Relaxed structures from a DFT study of interstitial O at the Si core of the basal 90° Shockley partial in SiC (P63mc)

They can include metastable forms and reference structures, such as a clean host or a free molecule. Learned potentials proposed many of the starting structures, and made any amorphous part.

The defect in the dipole's cell (C448OSi448, charge +1, net moment 1 μB), relaxed in r2SCAN:
897
Lattice="19.5304 -20.1947 -1.4829 17.7455 20.1947 1.5496 0 0 12.3107" pbc="T T T"
C 7.013 -2.982 -0.082
Si 5.337 -2.255 -0.098
C 19.134 -17.962 -0.007
Si 20.927 -17.339 -0.018
C 15.705 -15.413 0.002
C 21 -15.446 0.001
Si 17.481 -14.79 0.004
Si 22.79 -14.824 0.004
C 17.507 -12.9 0.02
C 22.822 -12.92 0.026
Si 15.743 -12.269 0.024
Si 21.05 -12.283 0.026
Si 26.393 -12.315 0.047
C 10.428 -10.423 0.027
C 15.737 -10.393 0.038
C 21.053 -10.389 0.042
Si 13.962 -9.779 0.037
Si 19.273 -9.756 0.044
Si 24.616 -9.753 0.048
C 8.646 -7.957 0.006
Si 10.418 -7.36 0.039
C 31.796 -5.283 0.022
Si 6.935 -4.856 -0.03
C 33.727 -2.798 0.004
Si 31.96 -2.103 -0.006
C 26.398 -10.397 0.051
C 13.938 -7.902 0.053
C 19.245 -7.861 0.059
C 24.605 -7.838 0.059
C 29.969 -7.819 0.051
Si 15.692 -7.258 0.061
Si 21.016 -7.232 0.062
Si 26.386 -7.191 0.06
C 10.41 -5.511 0.062
C 15.638 -5.375 0.082
C 20.958 -5.34 0.077
C 26.359 -5.276 0.072
Si 12.135 -4.82 0.084
Si 17.384 -4.727 0.083
Si 22.725 -4.698 0.079
Si 28.151 -4.616 0.06
C 12.081 -2.935 0.129
C 17.27 -2.835 0.102
C 22.606 -2.803 0.099
C 28.095 -2.688 0.075
Si 15.475 -2.218 0.117
Si 20.779 -2.19 0.099
Si 26.205 -2.103 0.119
C 15.25 -0.333 0.143
C 20.563 -0.306 0.115
Si 18.758 0.324 0.113
Si 24.051 0.371 0.146
Si 10.319 -2.409 0.156
C 25.889 -0.222 0.219
Si 13.424 0.28 0.193
C 9.897 -0.575 0.453
C 8.312 -0.56 1.103
C 29.701 -0.217 1.342
Si 7.891 -2.394 1.444
C 2.943 -0.317 1.426
Si 4.771 0.293 1.373
C 4.95 2.184 1.437
Si 6.788 2.768 1.442
Si 18.266 -17.325 1.529
C 23.668 -15.47 1.538
C 18.339 -15.436 1.541
Si 14.844 -14.77 1.543
Si 20.124 -14.808 1.542
Si 7.766 -7.354 1.539
C 7.779 -5.499 1.523
C 4.44 -2.877 1.453
Si 2.719 -2.213 1.46
Si 34.675 -2.179 1.547
Si 29.211 -2.079 1.513
Si 36.729 0.34 1.542
Si 31.491 0.399 1.488
C 31.618 2.287 1.53
Si 33.396 2.898 1.537
Si 28.187 3.009 1.527
C 6.828 4.677 1.497
C 28.19 4.855 1.546
Si 10.429 10.442 1.543
C 15.797 12.318 1.535
C 21.099 12.282 1.536
Si 17.584 12.935 1.532
Si 22.871 12.884 1.537
Si 12.233 12.994 1.525
C 17.643 14.828 1.513
C 22.908 14.761 1.514
Si 14.092 15.5 1.509
Si 19.436 15.453 1.507
C 19.559 17.35 1.478
Si 17.818 17.999 1.485
C 14.861 -12.892 1.559
C 20.157 -12.91 1.561
C 25.493 -12.945 1.579
Si 13.094 -12.272 1.561
Si 18.389 -12.278 1.563
Si 23.718 -12.295 1.57
C 13.087 -10.408 1.573
C 18.389 -10.391 1.579
C 23.725 -10.39 1.584
Si 11.312 -9.81 1.569
Si 16.613 -9.762 1.581
Si 21.942 -9.755 1.584
Si 27.291 -9.75 1.593
C 11.299 -7.95 1.578
C 16.584 -7.874 1.597
C 21.921 -7.852 1.598
C 27.292 -7.822 1.597
Si 13.05 -7.299 1.594
Si 18.346 -7.242 1.601
Si 23.698 -7.216 1.6
Si 29.078 -7.179 1.594
C 13.015 -5.427 1.618
C 18.287 -5.355 1.618
C 23.651 -5.316 1.615
C 29.091 -5.249 1.587
Si 9.541 -4.92 1.603
Si 14.746 -4.752 1.625
Si 20.043 -4.716 1.619
Si 25.428 -4.659 1.617
Si 30.924 -4.656 1.572
C 19.923 -2.823 1.636
C 25.324 -2.757 1.647
C 31.003 -2.751 1.55
Si 18.114 -2.202 1.642
Si 23.468 -2.169 1.642
C 34.939 -0.285 1.563
Si 21.409 0.337 1.649
C 10.512 2.086 1.648
C 15.934 2.204 1.642
C 21.248 2.228 1.625
C 26.447 2.381 1.609
Si 12.304 2.771 1.644
Si 17.695 2.84 1.628
Si 22.985 2.876 1.617
C 12.239 4.675 1.602
C 17.613 4.729 1.603
C 22.923 4.756 1.595
Si 8.633 5.289 1.562
Si 14.021 5.336 1.599
Si 19.376 5.367 1.596
Si 24.668 5.416 1.579
Si 29.956 5.456 1.554
C 8.64 7.221 1.555
C 13.992 7.245 1.576
C 19.338 7.259 1.577
C 24.647 7.287 1.572
C 29.957 7.319 1.569
Si 12.205 7.869 1.569
Si 17.557 7.884 1.575
Si 22.87 7.889 1.573
Si 28.181 7.916 1.568
C 12.206 9.785 1.551
C 17.549 9.775 1.557
C 22.857 9.761 1.561
Si 15.775 10.414 1.552
Si 21.089 10.395 1.555
Si 26.396 10.375 1.566
C 9.557 -3.09 1.667
C 14.646 -2.86 1.654
Si 12.863 -2.26 1.677
C 17.911 -0.316 1.654
C 23.22 -0.286 1.668
Si 16.098 0.311 1.672
C 12.575 -0.377 1.76
Si 26.639 0.539 1.804
Si 10.705 0.185 1.891
Si 7.499 0.206 2.751
Si 28.838 0.544 2.797
C 5.628 -0.361 2.882
Si 6.935 -4.856 3.047
C 7.013 -2.983 2.996
Si 5.337 -2.255 2.979
C 0.288 -0.301 3.006
Si 2.095 0.322 2.979
C 7.693 2.105 2.971
C 2.26 2.215 2.998
Si 4.072 2.827 2.986
Si 5.94 5.333 3.038
Si 22.071 15.42 3.045
Si 16.778 15.469 3.048
C 16.898 17.366 3.028
C 19.117 -17.966 3.064
Si 20.918 -17.343 3.056
C 15.695 -15.421 3.081
C 20.994 -15.449 3.077
Si 17.473 -14.796 3.083
Si 22.787 -14.826 3.08
C 17.503 -12.905 3.099
C 22.819 -12.921 3.103
Si 15.74 -12.274 3.101
Si 21.047 -12.285 3.103
Si 26.393 -12.315 3.124
C 10.428 -10.424 3.104
C 15.736 -10.396 3.116
C 21.052 -10.39 3.119
C 26.399 -10.397 3.129
Si 13.962 -9.78 3.116
Si 19.272 -9.758 3.121
Si 24.619 -9.75 3.125
C 8.646 -7.958 3.084
C 13.937 -7.902 3.131
C 19.245 -7.863 3.136
C 24.611 -7.833 3.136
C 29.972 -7.826 3.132
Si 10.418 -7.361 3.117
Si 15.691 -7.258 3.138
Si 21.016 -7.233 3.139
Si 26.394 -7.185 3.137
C 10.41 -5.512 3.14
C 26.375 -5.26 3.146
C 31.808 -5.308 3.116
Si 28.172 -4.589 3.115
C 33.732 -2.801 3.091
C 28.163 -2.604 3.087
Si 31.963 -2.15 3.086
C 32.235 -0.257 3.059
Si 34.058 0.359 3.076
C 34.22 2.247 3.08
C 29.027 2.381 3.051
Si 9.55 2.693 3.139
Si 25.575 2.966 3.137
Si 30.784 2.951 3.066
C 9.533 4.628 3.118
C 14.935 4.714 3.143
C 20.275 4.738 3.138
C 25.552 4.82 3.125
C 30.821 4.817 3.089
Si 11.324 5.3 3.131
Si 16.707 5.358 3.137
Si 22.028 5.382 3.13
Si 27.309 5.453 3.095
C 11.313 7.225 3.11
C 16.67 7.257 3.116
C 21.996 7.265 3.115
C 27.299 7.313 3.106
Si 9.534 7.867 3.095
Si 14.884 7.879 3.112
Si 20.218 7.885 3.113
Si 25.522 7.905 3.109
C 9.538 9.791 3.083
C 14.88 9.781 3.094
C 20.207 9.768 3.097
C 25.512 9.764 3.104
Si 13.103 10.426 3.086
Si 18.437 10.406 3.092
Si 23.738 10.382 3.097
C 13.12 12.345 3.069
C 18.456 12.302 3.074
C 23.739 12.254 3.08
Si 20.234 12.918 3.071
Si 14.917 12.953 3.069
C 20.289 14.807 3.05
C 14.97 14.852 3.052
C 15.638 -5.376 3.159
C 20.958 -5.341 3.155
Si 12.135 -4.82 3.161
Si 17.383 -4.728 3.16
Si 22.724 -4.699 3.157
C 12.082 -2.935 3.207
C 17.267 -2.835 3.179
C 22.605 -2.803 3.176
Si 10.319 -2.409 3.234
Si 15.473 -2.218 3.194
Si 20.777 -2.191 3.175
Si 26.213 -2.1 3.176
C 15.248 -0.333 3.22
C 20.569 -0.305 3.185
Si 18.758 0.324 3.187
Si 24.023 0.37 3.217
C 13.244 2.172 3.195
C 18.601 2.216 3.169
C 23.871 2.257 3.162
Si 15.016 2.821 3.176
Si 20.351 2.853 3.159
C 25.834 -0.232 3.291
Si 13.423 0.28 3.271
C 9.898 -0.575 3.531
C 8.312 -0.561 4.181
C 4.44 -2.878 4.531
Si 7.891 -2.394 4.521
Si 2.719 -2.214 4.538
C 2.948 -0.319 4.504
C 29.515 -0.192 4.463
Si 4.773 0.292 4.451
C 4.952 2.183 4.514
Si 6.789 2.768 4.52
Si 18.261 -17.327 4.603
C 23.668 -15.47 4.613
C 18.337 -15.437 4.618
Si 14.84 -14.774 4.624
Si 20.122 -14.809 4.619
C 14.859 -12.895 4.637
C 20.156 -12.911 4.638
Si 13.093 -12.274 4.639
Si 18.388 -12.279 4.64
Si 23.718 -12.295 4.646
Si 11.311 -9.811 4.647
Si 7.766 -7.355 4.617
C 7.779 -5.499 4.601
C 30.983 -2.746 4.631
Si 34.669 -2.18 4.627
Si 29.179 -2.075 4.606
C 34.886 -0.286 4.611
Si 36.7 0.338 4.605
Si 31.401 0.409 4.572
C 31.585 2.283 4.611
Si 33.373 2.891 4.617
Si 28.185 2.998 4.611
C 6.829 4.677 4.574
C 28.187 4.844 4.63
Si 8.633 5.289 4.639
Si 29.955 5.446 4.632
C 8.64 7.221 4.633
C 24.644 7.296 4.65
C 29.956 7.313 4.647
Si 12.206 7.869 4.646
Si 28.182 7.915 4.646
C 12.208 9.785 4.629
C 17.549 9.775 4.634
C 22.856 9.763 4.638
Si 10.43 10.438 4.623
Si 15.775 10.414 4.63
Si 21.088 10.397 4.633
Si 26.396 10.374 4.643
C 15.796 12.318 4.612
C 21.099 12.283 4.614
Si 17.583 12.935 4.61
Si 22.871 12.884 4.614
Si 12.239 12.98 4.611
C 17.642 14.829 4.591
C 22.908 14.76 4.592
Si 14.097 15.492 4.591
Si 19.436 15.452 4.585
C 19.558 17.349 4.557
Si 17.817 17.998 4.564
C 25.493 -12.945 4.656
C 13.087 -10.41 4.651
C 18.388 -10.392 4.655
C 23.725 -10.39 4.66
Si 16.613 -9.763 4.657
Si 21.942 -9.755 4.66
Si 27.291 -9.75 4.67
C 11.299 -7.95 4.656
C 16.583 -7.875 4.674
C 21.923 -7.851 4.674
C 27.293 -7.821 4.674
Si 13.05 -7.3 4.671
Si 18.346 -7.242 4.677
Si 23.701 -7.215 4.677
Si 29.076 -7.176 4.668
C 13.015 -5.427 4.696
C 18.285 -5.355 4.695
C 23.656 -5.314 4.69
C 29.086 -5.236 4.658
Si 9.541 -4.92 4.68
Si 14.746 -4.752 4.703
Si 20.041 -4.716 4.696
Si 25.435 -4.657 4.691
Si 30.917 -4.657 4.652
C 9.558 -3.09 4.744
C 14.646 -2.86 4.732
C 19.918 -2.823 4.71
C 25.341 -2.753 4.713
Si 18.112 -2.201 4.717
Si 23.469 -2.167 4.715
C 17.907 -0.316 4.726
C 23.207 -0.284 4.744
Si 16.096 0.311 4.747
Si 21.398 0.338 4.726
C 10.513 2.086 4.726
C 15.934 2.204 4.718
C 21.245 2.229 4.701
C 26.443 2.37 4.69
Si 12.304 2.771 4.722
Si 17.694 2.84 4.704
Si 22.979 2.88 4.694
C 12.239 4.675 4.679
C 17.613 4.729 4.679
C 22.921 4.759 4.672
Si 14.021 5.336 4.677
Si 19.376 5.368 4.673
Si 24.663 5.431 4.66
C 13.993 7.245 4.654
C 19.339 7.26 4.654
Si 17.557 7.884 4.652
Si 22.868 7.893 4.651
Si 12.863 -2.26 4.755
C 12.575 -0.377 4.838
Si 26.522 0.544 4.839
Si 10.705 0.185 4.969
Si 7.5 0.206 5.829
C 5.629 -0.361 5.96
Si 2.091 0.322 6.048
C 7.694 2.105 6.049
C 19.127 -17.964 6.133
Si 20.924 -17.341 6.129
Si 6.935 -4.856 6.125
C 7.013 -2.983 6.074
Si 5.337 -2.255 6.057
C 32.207 -0.252 6.125
Si 34.037 0.359 6.137
Si 28.905 0.543 6.063
C 2.258 2.214 6.07
Si 4.071 2.827 6.061
Si 5.94 5.333 6.114
Si 20.233 12.918 6.149
Si 14.918 12.952 6.15
C 20.288 14.807 6.128
C 14.972 14.851 6.135
Si 22.071 15.42 6.123
Si 16.778 15.47 6.128
C 16.894 17.369 6.108
C 15.698 -15.418 6.161
C 20.998 -15.447 6.152
Si 17.477 -14.793 6.161
Si 22.789 -14.825 6.156
C 17.504 -12.902 6.177
C 22.821 -12.92 6.18
Si 15.74 -12.272 6.179
Si 21.049 -12.283 6.179
Si 26.393 -12.315 6.201
C 10.428 -10.424 6.183
C 15.736 -10.395 6.193
C 21.052 -10.389 6.194
C 26.399 -10.397 6.206
Si 13.962 -9.78 6.193
Si 19.273 -9.756 6.196
Si 24.618 -9.751 6.202
C 8.646 -7.958 6.162
C 13.937 -7.902 6.208
C 19.245 -7.862 6.212
C 24.61 -7.834 6.214
C 29.971 -7.826 6.207
Si 10.418 -7.36 6.195
Si 15.691 -7.258 6.215
Si 21.015 -7.233 6.215
Si 26.393 -7.187 6.215
C 10.41 -5.512 6.218
C 15.638 -5.375 6.237
C 20.956 -5.341 6.23
C 26.374 -5.265 6.222
C 31.805 -5.307 6.194
Si 12.135 -4.82 6.239
Si 17.384 -4.727 6.238
Si 22.721 -4.701 6.231
Si 28.17 -4.594 6.196
C 22.596 -2.806 6.243
C 33.725 -2.799 6.17
C 28.159 -2.613 6.173
Si 20.771 -2.19 6.247
Si 31.953 -2.147 6.167
C 18.598 2.217 6.245
C 34.213 2.246 6.153
C 23.861 2.262 6.236
C 29.004 2.373 6.161
Si 9.55 2.694 6.217
Si 20.346 2.855 6.236
Si 30.78 2.946 6.163
Si 25.56 2.979 6.233
C 9.533 4.628 6.196
C 14.935 4.713 6.221
C 20.273 4.739 6.215
C 25.547 4.83 6.196
C 30.814 4.811 6.172
Si 11.324 5.3 6.209
Si 16.708 5.357 6.215
Si 22.027 5.383 6.209
Si 27.306 5.455 6.177
C 11.314 7.225 6.188
C 16.671 7.256 6.194
C 21.996 7.266 6.192
C 27.298 7.314 6.183
Si 9.534 7.866 6.173
Si 14.885 7.878 6.19
Si 20.218 7.885 6.191
Si 25.521 7.905 6.189
C 9.537 9.789 6.161
C 14.882 9.779 6.172
C 20.206 9.768 6.175
C 25.511 9.765 6.183
Si 13.104 10.422 6.167
Si 18.436 10.407 6.17
Si 23.737 10.382 6.175
C 13.124 12.337 6.153
C 18.455 12.303 6.152
C 23.739 12.254 6.158
C 12.082 -2.935 6.285
C 17.269 -2.834 6.258
Si 10.319 -2.409 6.311
Si 15.474 -2.218 6.272
Si 26.217 -2.106 6.253
C 15.25 -0.332 6.298
C 20.548 -0.306 6.254
Si 13.424 0.28 6.349
Si 18.749 0.324 6.261
Si 24.01 0.378 6.286
C 13.244 2.172 6.273
Si 15.016 2.821 6.254
C 25.857 -0.23 6.356
C 9.898 -0.575 6.609
C 8.313 -0.561 7.259
Si 4.771 0.293 7.527
C 4.44 -2.877 7.608
Si 7.891 -2.394 7.599
Si 2.719 -2.213 7.614
C 2.944 -0.318 7.577
C 29.628 -0.225 7.637
C 4.951 2.184 7.591
Si 6.788 2.768 7.597
C 19.556 17.35 7.635
Si 17.814 17.998 7.641
C 18.025 19.893 7.617
Si 18.287 -17.317 7.676
C 23.669 -15.469 7.691
C 18.351 -15.427 7.695
Si 14.845 -14.767 7.702
Si 20.131 -14.803 7.694
C 14.859 -12.889 7.715
C 20.161 -12.906 7.715
C 25.493 -12.945 7.733
Si 13.092 -12.272 7.717
Si 18.394 -12.271 7.716
Si 23.718 -12.295 7.724
C 13.087 -10.409 7.729
C 18.391 -10.387 7.731
C 23.724 -10.39 7.737
Si 11.311 -9.81 7.725
Si 16.614 -9.761 7.734
Si 21.941 -9.755 7.737
Si 27.29 -9.75 7.748
C 11.299 -7.95 7.734
Si 7.766 -7.354 7.695
Si 13.05 -7.299 7.749
Si 29.077 -7.179 7.743
C 7.779 -5.499 7.678
C 29.087 -5.249 7.731
Si 30.919 -4.655 7.735
C 30.99 -2.75 7.718
Si 34.663 -2.179 7.707
Si 29.189 -2.093 7.701
C 34.906 -0.284 7.662
Si 36.711 0.339 7.669
Si 31.432 0.4 7.689
C 31.6 2.28 7.694
Si 33.383 2.893 7.698
Si 28.158 3.009 7.72
C 6.828 4.677 7.652
C 22.919 4.76 7.75
C 28.183 4.853 7.713
Si 8.633 5.288 7.717
Si 24.663 5.423 7.745
Si 29.951 5.448 7.716
C 8.64 7.221 7.711
C 13.993 7.244 7.732
C 19.339 7.259 7.733
C 24.645 7.291 7.731
C 29.956 7.314 7.725
Si 12.206 7.869 7.725
Si 17.557 7.884 7.73
Si 22.869 7.891 7.73
Si 28.18 7.914 7.726
C 12.207 9.785 7.708
C 17.549 9.775 7.713
C 22.856 9.762 7.716
Si 10.43 10.438 7.699
Si 15.774 10.414 7.709
Si 21.088 10.396 7.711
Si 26.396 10.374 7.722
C 15.796 12.318 7.693
C 21.099 12.282 7.692
Si 17.582 12.936 7.688
Si 22.871 12.884 7.692
Si 12.238 12.98 7.689
C 17.641 14.83 7.671
C 22.908 14.76 7.67
Si 14.094 15.493 7.672
Si 19.435 15.453 7.663
C 16.584 -7.873 7.751
C 21.92 -7.853 7.751
C 27.291 -7.822 7.752
Si 18.347 -7.241 7.755
Si 23.696 -7.217 7.754
C 13.015 -5.426 7.774
C 18.287 -5.354 7.773
C 23.647 -5.319 7.766
Si 9.541 -4.92 7.758
Si 14.747 -4.752 7.781
Si 20.043 -4.715 7.774
Si 25.422 -4.664 7.762
C 9.558 -3.09 7.822
C 14.647 -2.859 7.81
C 19.923 -2.821 7.79
C 25.305 -2.767 7.765
Si 12.864 -2.26 7.833
Si 18.115 -2.2 7.796
Si 23.452 -2.166 7.779
C 17.911 -0.315 7.808
C 23.164 -0.286 7.793
Si 16.098 0.311 7.828
Si 21.379 0.339 7.788
C 10.513 2.086 7.803
C 15.934 2.204 7.797
C 21.237 2.23 7.776
C 26.407 2.409 7.763
Si 12.304 2.771 7.8
Si 17.695 2.84 7.783
Si 22.972 2.881 7.775
C 12.239 4.675 7.757
C 17.613 4.729 7.758
Si 14.021 5.336 7.754
Si 19.376 5.367 7.752
C 12.576 -0.377 7.915
Si 26.546 0.559 7.936
Si 10.706 0.186 8.047
Si 7.498 0.206 8.906
C 5.627 -0.361 9.037
Si 28.636 0.529 9.032
Si 5.337 -2.255 9.134
Si 2.092 0.324 9.125
C 7.693 2.105 9.126
C 2.259 2.216 9.147
Si 4.072 2.828 9.138
C 19.135 -17.959 9.216
Si 20.929 -17.338 9.21
C 15.738 -15.369 9.237
C 21.001 -15.444 9.231
Si 17.502 -14.767 9.238
Si 22.791 -14.823 9.235
C 8.646 -7.957 9.239
Si 6.935 -4.856 9.202
C 7.013 -2.982 9.151
C 28.078 -2.683 9.194
C 32.316 -0.224 9.201
Si 34.116 0.369 9.2
C 29.018 2.349 9.235
C 34.254 2.262 9.226
Si 30.791 2.936 9.241
C 30.817 4.809 9.25
Si 5.94 5.333 9.192
C 9.537 9.791 9.239
Si 13.102 10.427 9.247
Si 18.437 10.406 9.248
C 13.12 12.346 9.236
C 18.456 12.302 9.23
C 23.739 12.254 9.236
Si 20.234 12.918 9.227
Si 14.916 12.955 9.23
C 20.289 14.807 9.206
C 14.967 14.855 9.216
Si 22.071 15.42 9.2
Si 16.775 15.47 9.208
C 16.89 17.369 9.187
C 17.517 -12.885 9.254
C 22.822 -12.919 9.258
Si 15.745 -12.269 9.255
Si 21.051 -12.282 9.258
Si 26.393 -12.315 9.279
C 10.428 -10.423 9.26
C 15.737 -10.393 9.27
C 21.053 -10.388 9.273
C 26.398 -10.397 9.284
Si 13.963 -9.778 9.27
Si 19.273 -9.756 9.275
Si 24.616 -9.753 9.28
C 13.938 -7.901 9.286
C 19.245 -7.861 9.291
C 24.604 -7.838 9.291
C 29.968 -7.82 9.287
Si 10.418 -7.36 9.272
Si 15.692 -7.258 9.293
Si 21.016 -7.231 9.293
Si 26.385 -7.192 9.292
C 10.41 -5.511 9.295
C 15.639 -5.375 9.315
C 20.958 -5.339 9.309
C 26.355 -5.276 9.296
C 31.794 -5.282 9.286
Si 12.135 -4.82 9.317
Si 17.385 -4.727 9.316
Si 22.725 -4.697 9.311
Si 28.144 -4.614 9.255
C 17.27 -2.834 9.336
C 22.607 -2.8 9.328
C 33.713 -2.79 9.259
Si 20.779 -2.188 9.33
Si 26.152 -2.097 9.297
Si 31.936 -2.105 9.266
C 20.567 -0.303 9.343
Si 18.758 0.325 9.344
Si 23.951 0.366 9.341
C 18.599 2.217 9.325
C 23.844 2.258 9.315
Si 9.549 2.693 9.295
Si 15.017 2.821 9.332
Si 20.348 2.852 9.317
Si 25.558 2.953 9.313
C 9.533 4.628 9.274
C 14.935 4.713 9.299
C 20.274 4.737 9.294
C 25.544 4.816 9.289
Si 11.324 5.3 9.287
Si 16.708 5.357 9.293
Si 22.027 5.381 9.289
Si 27.3 5.452 9.26
C 11.313 7.225 9.265
C 16.671 7.256 9.272
C 21.996 7.265 9.271
C 27.296 7.312 9.263
Si 9.534 7.867 9.25
Si 14.884 7.879 9.268
Si 20.218 7.884 9.269
Si 25.52 7.905 9.268
C 14.88 9.781 9.25
C 20.207 9.767 9.252
C 25.511 9.764 9.261
Si 23.737 10.382 9.253
C 12.082 -2.935 9.363
Si 10.319 -2.409 9.389
Si 15.475 -2.218 9.35
C 15.25 -0.333 9.377
C 25.672 -0.249 9.357
Si 13.424 0.28 9.427
C 13.245 2.172 9.351
C 9.898 -0.575 9.686
C 8.312 -0.56 10.337
Si 4.77 0.293 10.605
C 4.44 -2.877 10.686
Si 7.891 -2.394 10.677
Si 2.719 -2.213 10.692
C 2.942 -0.317 10.656
C 28.139 -0.286 10.709
C 4.95 2.185 10.669
Si 6.788 2.768 10.675
C 6.828 4.677 10.729
C 17.643 14.829 10.747
C 22.908 14.761 10.747
Si 19.436 15.453 10.74
C 19.558 17.351 10.711
Si 17.817 18 10.717
C 18.026 19.897 10.692
Si 18.294 -17.313 10.765
C 23.669 -15.469 10.77
C 18.355 -15.425 10.775
Si 14.853 -14.758 10.777
Si 20.133 -14.802 10.776
C 14.862 -12.883 10.793
C 20.162 -12.905 10.794
C 25.493 -12.945 10.811
Si 13.094 -12.271 10.792
Si 18.395 -12.27 10.797
Si 23.718 -12.295 10.803
C 13.087 -10.407 10.805
C 18.391 -10.386 10.813
C 23.724 -10.391 10.816
Si 11.312 -9.81 10.802
Si 16.614 -9.761 10.813
Si 21.941 -9.755 10.816
Si 27.29 -9.749 10.825
C 11.299 -7.949 10.811
C 16.584 -7.873 10.829
C 21.921 -7.851 10.83
C 27.288 -7.821 10.829
Si 7.766 -7.354 10.772
Si 13.05 -7.299 10.827
Si 18.347 -7.241 10.833
Si 23.698 -7.215 10.833
Si 29.072 -7.17 10.823
C 7.779 -5.499 10.756
C 23.651 -5.314 10.846
C 29.064 -5.232 10.813
Si 9.541 -4.92 10.836
Si 25.429 -4.658 10.848
Si 30.873 -4.594 10.808
C 30.869 -2.621 10.791
Si 34.677 -2.174 10.781
Si 28.862 -2.054 10.777
C 34.928 -0.276 10.758
Si 36.725 0.344 10.755
Si 31.828 0.564 10.781
C 26.444 2.297 10.831
C 31.727 2.401 10.77
Si 28.166 2.978 10.772
Si 33.465 2.967 10.774
C 12.239 4.675 10.835
C 17.613 4.729 10.836
C 22.919 4.757 10.831
C 28.179 4.835 10.788
Si 8.633 5.289 10.795
Si 14.021 5.336 10.832
Si 19.376 5.367 10.83
Si 24.662 5.422 10.822
Si 29.948 5.444 10.788
C 8.64 7.221 10.788
C 13.993 7.245 10.81
C 19.339 7.259 10.81
C 24.643 7.291 10.809
C 29.953 7.312 10.802
Si 12.205 7.869 10.802
Si 17.557 7.883 10.808
Si 22.868 7.891 10.808
Si 28.18 7.915 10.802
C 12.206 9.785 10.786
C 17.549 9.775 10.79
C 22.856 9.762 10.794
Si 10.429 10.442 10.778
Si 15.775 10.414 10.786
Si 21.088 10.396 10.788
Si 26.396 10.375 10.799
C 15.797 12.318 10.769
C 21.099 12.282 10.769
Si 17.583 12.935 10.765
Si 22.871 12.884 10.77
Si 12.232 12.994 10.775
Si 14.088 15.503 10.754
C 13.015 -5.426 10.851
C 18.287 -5.354 10.851
Si 14.747 -4.752 10.858
Si 20.044 -4.714 10.852
C 9.557 -3.09 10.899
C 14.647 -2.859 10.887
C 19.925 -2.821 10.868
C 25.332 -2.749 10.872
Si 12.864 -2.26 10.911
Si 18.116 -2.201 10.875
Si 23.467 -2.161 10.873
C 17.913 -0.315 10.887
C 23.2 -0.281 10.914
O 30.296 0.232 10.904
Si 16.099 0.311 10.905
Si 21.4 0.337 10.892
Si 26.486 0.397 10.886
C 10.512 2.086 10.881
C 15.935 2.204 10.875
C 21.24 2.228 10.861
Si 12.304 2.771 10.877
Si 17.695 2.84 10.862
Si 22.975 2.875 10.855
C 12.575 -0.377 10.993
Si 10.705 0.186 11.125
Si 7.498 0.206 11.984
Si 29.161 0.538 12.036
C 5.626 -0.361 12.115
Si 2.093 0.325 12.208
C 7.692 2.105 12.204
C 2.26 2.217 12.228
Si 4.072 2.828 12.218
C 32.412 -0.231 12.328
Si 34.161 0.368 12.333
C 34.266 2.265 12.316
C 29.04 2.366 12.287
Si 30.815 2.971 12.305
C 30.826 4.83 12.325
Si 5.94 5.333 12.27
Si 27.304 5.453 12.328
C 11.313 7.225 12.343
C 16.67 7.256 12.349
C 21.995 7.264 12.349
C 27.297 7.313 12.338
Si 9.533 7.867 12.328
Si 14.884 7.879 12.345
Si 20.218 7.884 12.347
Si 25.521 7.906 12.343
C 9.536 9.792 12.317
C 14.88 9.78 12.327
C 20.207 9.767 12.33
C 25.511 9.765 12.339
Si 13.103 10.426 12.322
Si 18.437 10.406 12.326
Si 23.738 10.382 12.331
C 13.123 12.342 12.307
C 18.456 12.302 12.307
C 23.739 12.254 12.314
Si 20.234 12.918 12.304
Si 14.917 12.954 12.304
C 20.289 14.808 12.283
C 14.971 14.852 12.288
Si 22.071 15.421 12.278
Si 16.778 15.47 12.283
C 16.899 17.369 12.261
C 13.244 2.172 12.428
C 18.6 2.216 12.404
C 23.869 2.254 12.395
Si 9.549 2.694 12.372
Si 15.016 2.821 12.41
Si 20.349 2.853 12.396
Si 25.583 2.935 12.367
C 9.533 4.628 12.351
C 14.935 4.714 12.376
C 20.273 4.737 12.373
C 25.554 4.803 12.351
Si 11.323 5.3 12.364
Si 16.707 5.357 12.37
Si 22.027 5.381 12.366
C 18.027 19.897 13.781
